Computed values

With GGA-PBEsol, we obtain for Fe on the Co site (site 6 of 6) in Ru3IrCo3 (No. 156) (Fe doping level: 16.7%) a DOS within ~0.4 eV of EF of 1.135 states/eV per atom, a spin polarisation near the Fermi level of -7.40 %, a total magnetic moment per cell of 8.546 Bohr magnetons and a maximum spin magnetic moment on a single atom of 1.754 Bohr magnetons.

With HSE, we obtain for Ti3VN4 (Cmmm) a DOS within ~0.4 eV of EF of 0.346 states/eV per atom.

Calculations on W on the As site in Ag3AsO4 (No. 218) (substitution level 1/4) with HSE yield a DOS within ~0.4 eV of EF of 0.049 states/eV per atom.

Calculations on Nb on the Ta site in TiTaIr2 (No. 123) (substitution level 1/8) with GGA-PBEsol yield a DOS within ~0.4 eV of EF of 0.635 states/eV per atom.

With GGA-PBEsol, we obtain for In on the Sn site in Y4SnBi2 (No. 122) (substitution level 1/4) a DOS within ~0.4 eV of EF of 0.838 states/eV per atom.

Calculations on Al on the Hf site in HfSi2 (No. 15) (substitution level 1/10) with r2SCAN+SOC yield a DOS within ~0.4 eV of EF of 0.258 states/eV per atom.

With r²SCAN, we obtain for Fe on the Si site in Mn5Si3-type Zr5Si3 (No. 193) (substitution level 1/12) a DOS within ~0.4 eV of EF of 0.574 states/eV per atom, a spin polarisation near the Fermi level of 0.59 %, a total magnetic moment per cell of 2.633 Bohr magnetons and a maximum spin magnetic moment on a single atom of 2.706 Bohr magnetons.

Calculations on Al at a substitutional site (12-fold site) in delta-Cr (substitution level 1/32) with r²SCAN yield a DOS within ~0.4 eV of EF of 0.787 states/eV per atom.

Calculations on Pd on the Mo site in A15 Mo3Al (No. 223) (substitution level 1/24) with HISS yield a DOS within ~0.4 eV of EF of 0.409 states/eV per atom.

Calculations on BaCaZn (No. 11) with MS-PBEl yield a DOS within ~0.4 eV of EF of 0.941 states/eV per atom.

Calculations on As substituting for Cu in NiAs-type SnCu (P63/mmc) (6.25% As) with r2SCAN+D3(BJ) yield a DOS within ~0.4 eV of EF of 0.336 states/eV per atom.

Calculations on Fe on the Co site in CoCuO3 (No. 148) (substitution level 1/8) with r²SCAN (remark: doubtful) yield a DOS within ~0.4 eV of EF of 0.371 states/eV per atom, a spin polarisation near the Fermi level of -66.03 % and a maximum spin magnetic moment on a single atom of 1.925 Bohr magnetons.